Simulation summary

The reaction O-Al(NMe2)2* + H2O → O-Al(NMe2)(OH)* + HNMe2 (co-reactant's ligand exchange; following O-H* + Al(NMe2)3 → O-Al(NMe2)2* + HNMe2; the grafted Al is bonded to one O and one OH of the surface) on α-cristobalite SiO2(101) with 4.9 single silanols per nm² (1.63 nm² cell) was studied in rev-vdW-DF2//r2SCAN+rVV10 (remark: not checked against measurements; includes a rearrangement of the surface), where its adsorption energy before reaction (negative if bound) equals -0.77 eV.